| formula | space group | system | functional | remark | CBM depth below vacuum [eV] |
|---|---|---|---|---|---|
| Sn2TeSe3 (20-1) | Pm | terminated by Sn over Se, Se, Sn and Te, from the bulk band edges | HSE06 | - | 5.1 |
| Ba3Ga3N5 (100) | C2/c | terminated by Ba over Ba and 2 N, from the bulk band edges | HSE06 | - | -0.1 |
| CaP4 | P21/c | (001) surface, ending in half a plane of P over Ca, from the bulk band edges | r²SCAN | - | 3.0 |
| Ba2MnTeO6 (111) | Fm-3m | terminated by half a layer of Mn over BaO3, from the bulk band edges | HSE06 | - | 1.5 |
| Pb3SnTe4 | P4/mmm | (111) surface, ending in PbTe over PbTe and PbTe, from the bulk band edges | r²SCAN+rVV10 | - | 3.7 |
| MnTaO4 (010) | P2/c | terminated by 2 O over Mn, from the bulk band edges | r²SCAN+U | - | 5.4 |
| C5H9Cl5MoNO2 (100) | P21 | terminated by H over H, half a layer of H, 2 C, half a layer of H, OH and Cl, from the bulk band edges | r²SCAN+rVV10 | - | 3.7 |
| BaMo2O2(P2O7)2 (10-2) | P21/c | terminated by O (out of 3 O) over 2 O (out of 3 O) and P, from the bulk band edges | r²SCAN+U | - | 6.0 |
| Ba3Cr2WO9 | P63/mmc | (10-12) surface, ending in Ba (out of BaO2) over half a plane of Ba, 2 O (out of BaO2), Cr, 2 O, O, Ba, Cr2W2O8, Ba, O, 2 O, Cr and BaO2, from the bulk band edges | r²SCAN+U | - | 1.2 |
| YSnF7 | P21 | (001) surface, ending in F over 2 F, from the bulk band edges | HSE06 | - | 4.6 |
| Zn4P6N12Te (211) | I-43m | terminated by half a layer of N over 2 P, from the bulk band edges | r²SCAN | - | 2.0 |
| K3La(AsO4)2 (001) | P21 | terminated by O (out of KAsO) over KAs (out of KAsO) and O, from the bulk band edges | r²SCAN | - | 2.4 |
| yavapaiite-type BaGe(PO4)2 (100) | - | terminated by O over O and P, from the bulk band edges | r²SCAN | - | 3.9 |
| Ag3SbO4 (110) | P4122 | terminated by AgO over SbO2, from the bulk band edges | r²SCAN | - | 5.3 |
| Ag2HgGeTe3S | Cm | (010) surface, ending in Te over Ag, from the bulk band edges | r²SCAN+rVV10 | - | 5.1 |
| Zr3WN6 | Cmc21 | (010) surface, ending in 2 N over N, from the bulk band edges | r²SCAN | - | 4.3 |
| calcium ferrite-type MgAl2O4 | Pnma | (100) surface, ending in O over Al, from the bulk band edges | r²SCAN | - | -0.5 |
| YAgZrS4 | Imma | (001) surface, ending in Ag over 2 S, from the bulk band edges | HSE06 | - | 4.3 |
| Ba9Ge4O (110) | I4/m | terminated by Ba over Ge, from the bulk band edges | r²SCAN | - | 1.7 |
| NaBC6H3F5 (100) | P21 | terminated by HF over F, from the bulk band edges | r²SCAN+rVV10 | - | 2.1 |
| Nb2VO6 (100) | P42/mnm | terminated by 3 O over Nb2V, from the bulk band edges | r²SCAN | - | 5.1 |
| NaPr2IrO6 | P21/c | (001) surface, ending in 1.5 O (out of 2 O) over NaIr, from the bulk band edges | HSE06 | 4f levels left out | 4.2 |
| Sr3CaCu4O8 (010) | Pmmm | terminated by half a layer of Cu4O4 over Sr3CaO4, from the bulk band edges | HSE06 | - | 3.0 |
| Ge3Si13 | P1 | (-211) surface, ending in Ge2Si6 over GeSi7, from the bulk band edges | HSE06 | - | 4.1 |
| Rb2Co3S4 (101) | Ibam | terminated by S over S, from the bulk band edges | HSE06 | - | 3.0 |
| BaGa2Sb2 (100) | Pnma | terminated by Ga over Ba, from the bulk band edges | r²SCAN+rVV10 | - | 3.3 |
| Mg2Zn3SeS4 | I-4m2 | (1110) surface, ending in Mg2Zn3SeS4 over Mg2Zn3SeS4, from the bulk band edges | HSE06 | - | 3.3 |
| Rb2UO2Cl4·2H2O (001) | P-1 | terminated by H (out of ClH) over OH, Cl (out of ClH) and Rb, from the bulk band edges | HSE06 | - | 4.3 |
| Sr3Lu2O6 (101) | I4/mmm | terminated by O over Lu, from the bulk band edges | r²SCAN | - | 1.0 |
| Gd2Zn(SO4)2(TeO3)2 (001) | P-1 | terminated by Gd over O, from the bulk band edges | HSE06 | - | 2.7 |
| SrSn2Se3 (103) | Immm | terminated by SrSn2Se3 over SrSn2Se3, from the bulk band edges | r²SCAN+rVV10 | - | 3.1 |
| CuZn2InSe4 (110) | I-42m | terminated by CuInSe2 over Se, from the bulk band edges | HSE06 | - | 4.3 |